Computed values

crystal	symmetry	system	theory	remark	result
gas-phase dissociative ionization e⁻ + PhCHO → Ph⁺ + HCO + 2 e⁻	-	parent molecule: benzaldehyde	r2SCAN-D4//ωB97X-D3(BJ)	-	thermodynamic threshold energy at 0 K 12.23 eV
CuAu-I ordered InGaAs₂	P4̄m2	niobium substituting for gallium (Nb_{Ga}), total magnetic moment 1 μB for q = +1 and 2 μB for q = 0	DD-r2SCAN + one-dimensional multiphonon theory with HSE06 coupling	other routes probably dominate; such values missed their lab check badly, and real capture can be far faster	direct multiphonon-emission cross section for conduction-band electron capture at 300 K, q = +1 5.4e-22 cm²
the gas-phase reaction Si2H6 → SiH3SiH2 + H	-	-	optB88-vdW//PBE0-D3(BJ)	not checked against measurements	reaction enthalpy at 298 K 364.7 kJ mol⁻¹
amorphous phase of In-Ga-Zn-O with 1:1:2 cation stoichiometry	-	O atom (neighbours Ga at 1.95 Å (which has 4 O), Zn at 2.05 Å (4 O), Ga at 2.14 Å (3 O), Ga at 2.19 Å (5 O); 2.92 Å from the defect) at an O vacancy (charge 0; the missing O was bonded to 2 Ga and 1 Zn; nearest metals Ga at 1.5 Å, Ga at 1.8 Å, Ga at 3.2 Å, Zn at 3.3 Å and Zn at 3.4 Å)	LAK on r2SCAN geometries	such values missed their lab check; a learned potential made the glass; includes a lasting rearrangement of the glass; the sign means little, as η is near 1	C_Q (e²qQ/h) of ¹⁷O -1.67 MHz; asymmetry parameter η of the electric field gradient tensor 0.94
net reaction MoO₂I₂(gas) + 3 H₂(gas) → Mo(solid) + 2 H₂O(gas) + 2 HI(gas)	-	-	ωB97M-V with measured sublimation enthalpies	this method missed its lab check	Δ_rH(298 K) -1.25 eV
AlF3 adsorbed on Al/Rh-terminated RhAl(110)	-	-	rev-vdW-DF2	-	nearest surface Rh distance from adsorbate Al 2.44 angstrom; shortest aluminum-aluminum bond from adsorbate to surface 2.85 angstrom; nearest surface Al distance from adsorbate F 1.91 angstrom; d_max(Al-F) within the adsorbate 1.82 angstrom
gaseous Si(OEt)2	-	name: diethoxosilicon	r2SCAN-D4//ωB97X-D3(BJ)	not checked against measurements	vertical IP 8.71 eV; adiabatic IE 8.01 eV
Si3Ge (P-4m2) with Al on 0.694% of the Si sites (2.5×10²⁰ cm⁻³)	-	ordered alloy, periodic array of neutral dopants, site beside 2 Si and 2 Ge, at the undoped r2SCAN lattice, a competing form, moved to the site beside 4 Si, site symmetry -42m	r2SCAN	not checked against measurements	energy relative to the preferred form with site symmetry mm2 0.18 eV; interatomic distance from Al averaged over its first nearest neighbors (1NN) 2.418 angstrom; displacement of the Al atom from its ideal lattice site 0.00 angstrom
the gas-phase dissociative ionization e⁻ + c-C3H6 → C3H5 (SMILES [CH]1CC1) + H⁺ + 2 e⁻	-	parent molecule: cyclopropane	r2SCAN-D4//ωB97X-D3(BJ)	-	thermodynamic threshold energy at 0 K 17.97 eV
dissociative ionization of gas-phase RuOBr₂ by electron impact to give RuOBr⁺ + Br + 2e⁻	-	-	B2GP-PLYP-D3(BJ)//ωB97X-D3(BJ)	not checked against measurements; a ground state's spin is unsure	thermodynamic threshold energy at 0 K 12.01 eV
cyclo[CCH₂CH₂CHCHCHCH₂CH] on Al-terminated θ-CuAl₂(001)	-	-	optB88-vdW//rev-vdW-DF2	the same calculation in rev-vdW-DF2 missed its lab check	formation energy referenced to gas-phase CH₄ and H₂ 7.33 eV
dissociation of adsorbed AlH(N(CH₃)₂) into adsorbed AlH and adsorbed N(CH₃)₂ on Al-terminated Al₃Ti(110)	-	-	harmonic transition-state theory on r2SCAN+rVV10//rev-vdW-DF2	the same calculation in rev-vdW-DF2 missed its lab check on barriers	log10(k_1/s⁻¹), forward step, T = 200 °C 4.0; log10(k_1/s⁻¹), forward step, T = 300 °C 5.7; log10(k_1/s⁻¹), forward step, T = 400 °C 6.8; log10 k_b (s⁻¹ per site, unit coverages) at 300 °C 7.9
the gas-phase dissociative ionization e⁻ + V(OMe) → V + OCH3⁺ (rearranged) + 2 e⁻	-	-	ωB97M-V//ωB97X-D3(BJ)	not checked against measurements; a ground state's spin is unsure	thermodynamic threshold energy at 0 K 10.88 eV
Nb3Cl7	Cmce	-	rev-vdW-DF2	on a k-mesh that can miss the band edges	calculated E_g 0.9 eV
amorphous SiO2 with 4.1 OH per nm²	-	reaction O-H* + HfCp(NMe2)3 → O-Hf(C5H5)(NMe2)2* + HNMe2 (HfCp(NMe2)3 = (cyclopentadienyl)tris(dimethylamido)hafnium) at a full inhibitor layer of butanoic acid (bound by nPrCOOH + OH* → C4H7O2* + H2O; 3.4 per nm²), 1.45 nm² cell	optB88-vdW//r2SCAN+rVV10	not checked against measurements; from a constrained structure, not a true saddle; one patch of a glass that a learned potential made; the slab has a lower form	transition-state energy referenced to the reactants at infinite separation -0.12 eV; activation barrier relative to the adsorbed state 1.07 eV; increase in TS energy caused by the inhibitor, relative to the uninhibited surface, each at its best site 1.78 eV
non-crystalline InGaZnO₄	-	H atom (of a hydroxyl; nearest O at 1.046 and 1.56 Å; its O has Ga at 1.86 Å (which has 4 O), Ga at 1.91 Å (4 O)) at an O vacancy holding two H (charge +2; as one H on metal and a hydroxyl; the missing O was bonded to 1 In, 1 Ga and 1 Zn; nearest metals Zn at 1.9 Å, Ga at 2.0 Å, In at 2.5 Å, Ga at 2.7 Å and Ga at 3.1 Å)	LAK on r2SCAN geometries	such values missed their lab check, which had only other elements; a learned potential made the glass	C_Q(²H) 0.108 MHz; asymmetry parameter η of the electric field gradient tensor 0.18